Simulation summary

According to r2SCAN+U, Li2Mn3RhO8 (C2/m) has an average Bader volume per Li atom of 3.2 Å^3, an average Bader volume per Mn atom of 7.1 Å^3, an average Bader volume per Rh atom of 12.1 Å^3 and an average Bader volume per O atom of 12.9 Å^3.

According to r2SCAN+rVV10, Sr2AuSb2 (C2/m) has a V/N of 30.7 Å^3/atom.